At the harmonic transition-state theory on rev-vdW-DF2 level, IrF6(ads) → IrF5(ads) + F(ads) on Ir(211) at a CH3 precoverage of 6.4 nm⁻² (simulation cell of 1.09 nm² in the surface plane) (remark: this method missed its lab check on clean surfaces' barriers; may be too fast, as any rise to the separated fragments isn't counted) shows a decadic logarithm of the forward rate coefficient in s⁻¹ at 200 °C of 9.5, a decadic logarithm of the forward rate coefficient in s⁻¹ at 300 °C of 10.1, a decadic logarithm of the forward rate coefficient in s⁻¹ at 400 °C of 10.5 and a log10(reaction probability per collision from the gas) at 300 °C, site blocking by the layer ignored of 0.0.